Calculated properties

CaMg₈Pd₄ (space group No. 139); r2SCAN; nearest-neighbour Mg–Pd distance 2.75 angstrom; nearest-neighbour Ca–Mg distance 3.14 angstrom
Zr₆InSn (space group No. 187); r2SCAN; shortest Zr–Zr distance 3.11 angstrom; nearest-neighbour Zr–In distance 3.16 angstrom; nearest-neighbour Zr–Sn distance 3.16 angstrom
KHgBr (space group No. 129); r2SCAN+rVV10; shortest Hg–Hg distance 3.18 angstrom; nearest-neighbour K–Br distance 3.18 angstrom
Sr3CaRh (space group Ima2); r2SCAN; nearest-neighbour Ca–Rh distance 2.80 angstrom; nearest-neighbour Sr–Rh distance 2.92 angstrom
Au₄Br₃Cl (space group No. 35); r2SCAN+rVV10; nearest-neighbour Au–Cl distance 2.36 angstrom; nearest-neighbour Au–Br distance 2.46 angstrom
CrTa6C3S6 (space group C2/m); r2SCAN; nearest-neighbour Ta–C distance 2.21 angstrom; nearest-neighbour Cr–S distance 2.43 angstrom
GaI₃ (space group No. 14); r2SCAN+rVV10; nearest-neighbour Ga–I distance 2.49 angstrom
K₂PbNb₂O₇ (space group No. 139); r2SCAN; nearest-neighbour Nb–O distance 1.84 angstrom; nearest-neighbour K–O distance 2.73 angstrom; nearest-neighbour Pb–O distance 2.81 angstrom
Ba₃Tm₂ReO₉ (space group No. 164); r2SCAN; nearest-neighbour Re–O distance 1.92 angstrom; nearest-neighbour Tm–O distance 2.12 angstrom; nearest-neighbour Ba–O distance 2.88 angstrom
Sc₂PtGe₂ (space group No. 127); r2SCAN; nearest-neighbour Pt–Ge distance 2.51 angstrom; nearest-neighbour Sc–Ge distance 2.74 angstrom
VSeI (space group No. 119); r2SCAN+rVV10; nearest-neighbour V–Se distance 2.41 angstrom; nearest-neighbour V–I distance 2.85 angstrom
CsAgS₄ (space group No. 19); r2SCAN+rVV10; shortest S–S distance 2.05 angstrom; nearest-neighbour Ag–S distance 2.51 angstrom; nearest-neighbour Cs–S distance 3.47 angstrom
RbLiFeBr4 (space group I-4); r2SCAN+U+rVV10; nearest-neighbour Fe–Br distance 2.48 angstrom; nearest-neighbour Li–Br distance 2.49 angstrom; nearest-neighbour Rb–Br distance 3.35 angstrom
C4H10N2O (space group P21/c); r2SCAN+rVV10; nearest-neighbour H–N distance 1.01 angstrom; nearest-neighbour C–H distance 1.09 angstrom; nearest-neighbour C–O distance 1.26 angstrom
Sc3Zr4Ti (space group Pmm2); r2SCAN; nearest-neighbour Sc–Ti distance 2.86 angstrom; nearest-neighbour Zr–Ti distance 2.89 angstrom; shortest Sc–Sc distance 2.91 angstrom; nearest-neighbour Sc–Zr distance 3.03 angstrom
CuIn₅S₈ (space group No. 5); r2SCAN; nearest-neighbour Cu–S distance 2.31 angstrom; nearest-neighbour In–S distance 2.44 angstrom
Sr3Au3Zn2 (space group Cmcm); r2SCAN; nearest-neighbour Au–Zn distance 2.64 angstrom; nearest-neighbour Sr–Au distance 3.22 angstrom; nearest-neighbour Sr–Zn distance 3.24 angstrom
Cs6NbF12 (space group R-3); r2SCAN; nearest-neighbour Nb–F distance 1.91 angstrom; nearest-neighbour Cs–F distance 2.78 angstrom
BaY3Ir (space group P21/m); r2SCAN; nearest-neighbour Y–Ir distance 2.85 angstrom; nearest-neighbour Ba–Y distance 3.65 angstrom
W₂MoTe₄Se₂ (space group No. 156); r2SCAN+rVV10; nearest-neighbour Mo–Se distance 2.56 angstrom; nearest-neighbour W–Te distance 2.71 angstrom
CrNi₁₄Sb (space group No. 123); r2SCAN; shortest Ni–Ni distance 2.44 angstrom; nearest-neighbour Cr–Ni distance 2.52 angstrom; nearest-neighbour Ni–Sb distance 2.52 angstrom
CsK₂AgBr₄ (space group No. 63); r2SCAN+rVV10; nearest-neighbour Ag–Br distance 2.68 angstrom; nearest-neighbour K–Br distance 3.19 angstrom; nearest-neighbour Cs–Br distance 3.62 angstrom
Co₂₁Al₂B₆ (space group No. 225); r2SCAN; nearest-neighbour Co–B distance 2.05 angstrom; shortest Co–Co distance 2.32 angstrom; nearest-neighbour Co–Al distance 2.38 angstrom
CaFeSi (space group No. 129); r2SCAN; nearest-neighbour Fe–Si distance 2.42 angstrom; nearest-neighbour Ca–Fe distance 3.02 angstrom